First-principles data

MgTe, doped with 10^16.5 cm⁻³ Na, grown at 325 °C with anion share 1 by r2SCAN => base-10 logarithm of the hole concentration per cm³ 15.75, log₁₀ of the solute saturation concentration in cm⁻³ 16.09, supersaturation Δμ 0.0465 eV
GaBe4SbTe4 [Imm2] by hybrid DFT (HSE06) => calculated E_gap 1.80 eV
lithium gallium tin sulfide LiGaSnS4 [I-4] by G0W0@r2SCAN => calculated QP gap at the G0W0 level 3.92 eV
UOF4 [R3m] by r2SCAN+rVV10 => E_form -3.45 eV/atom [measured: UOF4 (phase not stated): formation enthalpy = -1924.6 kJ/mol (298.15 K)]
YCBr [C2/m] by r2SCAN+rVV10 => net magnetic moment μ 0.00 μB/atom
CaScRh2 [Fm-3m], (110) surface by DFT (PBE) => γ_surf 1.13 J/m2
AcPd2Pb [Pmma] by r2SCAN+rVV10 => calculated E_gap 0.00 eV
lutetium platinum silicide LuPt2Si2 [Fmmm] by DFT (r2SCAN) => crystal density 12.23 g/cc, energy relative to competing phases 44 meV/atom, cohesive energy of the solid 6.03 eV/atom, total density of states (TDOS) at E_F 0.35 per eV per atom